DFT results

low-density non-crystalline InGaZnO4 (mass density 5.24 g/cm³), In atom (neighbours O at 2.06, 2.16, 2.18, 2.19, 2.24 and 2.28 Å; nearest metal Zn at 3.01 Å; 4.04 Å from the defect) at an O vacancy (charge +1; the missing O was bonded to 1 Ga and 2 Zn; nearest metals Ga at 1.5 Å, Zn at 1.8 Å, Zn at 2.1 Å, Zn at 3.4 Å and Ga at 3.6 Å) by LAK on r2SCAN geometries (remark: not checked against measurements; a learned potential made the glass; the isotropic part lacks core polarization; this form is never the stable one in HSE06) → isotropic ¹¹⁵In hyperfine coupling 70.2 MHz, principal ¹¹⁵In hyperfine value (smallest in size) 66.4 MHz, principal ¹¹⁵In hyperfine value (middle in size) 66.9 MHz, principal ¹¹⁵In hyperfine value (largest in size) 77.1 MHz